{"formula": "amorphous In-Ga-Zn oxide (In:Ga:Zn = 2:1:3)", "case": "O atom (neighbours In at 2.03 Å (which has 6 O), In at 2.08 Å (5 O), In at 2.08 Å (6 O)), defect-free, quenched sample 4", "xc": "HSE06 ΔSCF on r2SCAN geometries", "remark": "not checked against measurements; a learned potential made the glass", "O 1s BE shift vs. mean O BE of the defect-free film [eV]": -0.47}
{"formula": "the aqueous cleavage of the Ge-O bond of Ge(GeH3)3-OGeH3 (a cluster model of germanium's native oxide) by HF", "case": "3 further explicit waters, etchant at 1 mol/L, associative path", "xc": "r2SCAN-D4/SMD//B3LYP-D4", "remark": "this method missed its lab check; rough, as its top isn't a saddle", "overall free-energy barrier ΔG‡ (25 °C, largest climb from the reactants or any earlier minimum) [kJ mol⁻¹]": 76.9, "log10 of the reaction rate per bond in 1/s from the Eyring equation at 25 °C with 1 M etchant": -0.7}
{"formula": "copper dialuminide (CuAl2)", "sg": "I4/mcm, No. 140", "case": "Ti_Al + N_i defect complex, θ phase structure, 96-site supercell", "xc": "r2SCAN", "remark": "not checked against measurements", "binding energy (most stable structure identified, positive for attraction and negative for repulsion) [eV]": 0.075}
{"formula": "NiAl(110)-supported Re_5 cluster (bare support)", "case": "unreacted with the surface", "xc": "RPBE", "remark": "the same calculation in r2SCAN+rVV10 missed its lab check", "energy change on going from the flat-lying to the heaped or upright form [eV]": -0.42}